Calculated properties

Stillinger-Weber (force field) run on ordered Cd0.5Zn0.5Se (space group P63mc, No. 186), +3% biaxial strain parallel to (0001), zero out-of-plane strain finished: ΔE vs. the undeformed cell = 20.95 meV/atom, mean in-plane stress σ_∥ (positive = tensile) = 4.229 GPa
PBEsol run on MgGeN2 (magnesium germanium nitride) (space group P3m1, No. 156), strained +4.5% in shear between [1-100] and [0001] finished: ΔE vs. the undeformed cell = 4.168 meV/atom, shearing stress = 2.480 GPa
PET-OMAD-S (machine-learned potential) run on ordered Mg0.5Zn0.5O (space group P4/mmm, No. 123), +1.5% biaxial strain parallel to (001), zero out-of-plane strain finished: ΔE vs. the undeformed cell = 4.721 meV/atom, mean in-plane stress σ_∥ (positive = tensile) = 4.971 GPa
MACE-MPA-0 (machine-learned potential) run on AgCu3In2 intermetallic (space group Amm2, No. 38), +2.4% biaxial strain parallel to (001), zero out-of-plane strain finished: ΔE vs. the undeformed cell = 9.603 meV/atom, mean in-plane stress σ_∥ (positive = tensile) = 3.626 GPa
PBEsol run on NbNi9Al2 (space group P4/mmm), -1.5% uniaxial strain along [100] finished: ΔE vs. the undeformed cell = 1.497 meV/atom, uniaxial stress σ (positive in tension) = -2.616 GPa
SevenNet-0 (machine-learned potential) run on Zr2CSn MAX phase, -1.5% biaxial strain parallel to (0001) finished: ΔE vs. the undeformed cell = 4.083 meV/atom, mean in-plane stress σ_∥ (positive = tensile) = -2.464 GPa
PET-MAD-S 1.6 (machine-learned potential) run on HfIr2NiSi4 (space group Pm), -1.6% biaxial strain in the (010) plane finished: ΔE vs. the undeformed cell = 5.734 meV/atom, mean in-plane stress σ_∥ (positive = tensile) = -3.806 GPa
MACE-MPA-0 (machine-learned potential) run on strontium zirconium ruthenium oxide Sr2ZrRuO6 (space group I4/m, No. 87), +2% biaxial strain parallel to (001) finished: ΔE vs. the undeformed cell = 8.514 meV/atom, mean in-plane stress σ_∥ (positive = tensile) = 4.981 GPa
MACE-MPA-0 (machine-learned potential) run on NaCl-type lithium hydride, +2% biaxial strain parallel to (001) finished: ΔE vs. the undeformed cell = 1.787 meV/atom, mean in-plane stress σ_∥ (positive = tensile) = 1.713 GPa
MACE-MPA-0 (machine-learned potential) run on AgCu4NiSn2 intermetallic (space group Amm2, No. 38), -0.5% biaxial strain parallel to (100) finished: ΔE vs. the undeformed cell = 0.303 meV/atom, mean in-plane stress σ_∥ (positive = tensile) = -0.656 GPa
PET-OMat-S (machine-learned potential) run on Ge2MoCrTe6, atomically thin sheet, uniaxially strained in-plane by +2%, normal to a shortest lattice vector, remaining dimensions unchanged finished: ΔE vs. the undeformed cell = 2.439 meV/atom, uniaxial membrane stress (negative in compression) = 0.934 N/m
PBE run on yttrium scandium aluminum nitride YSc2AlN4 (space group I4/mmm, No. 139), -3.6% strain along the [001] axis, no transverse cell relaxation finished: ΔE vs. the undeformed cell = 22.70 meV/atom, uniaxial stress σ (positive in tension) = -18.45 GPa
PET-OMat-S (machine-learned potential) run on MnSn2 (space group I4/mcm), +0.5% uniaxial strain along [100] finished: ΔE vs. the undeformed cell = 0.219 meV/atom, uniaxial stress σ (positive in tension) = 0.692 GPa
rev-vdW-DF2 run on InNbS2Se2 (space group Pm, No. 6), +1.5% strain along the [001] axis, no transverse cell relaxation finished: ΔE vs. the undeformed cell = 0.841 meV/atom, uniaxial stress σ (positive in tension) = 0.818 GPa
PET-OMAD-S (machine-learned potential) run on alpha-quartz silicon dioxide, +2% biaxial strain parallel to (0001), zero out-of-plane strain finished: ΔE vs. the undeformed cell = 2.697 meV/atom, mean in-plane stress σ_∥ (positive = tensile) = 1.575 GPa
PBE run on ordered In0.6Al0.4As0.4Sb0.6 (space group Imm2, No. 44), uniaxial strain ε = -1% along [001] finished: ΔE vs. the undeformed cell = 0.437 meV/atom, uniaxial stress σ (positive in tension) = -0.444 GPa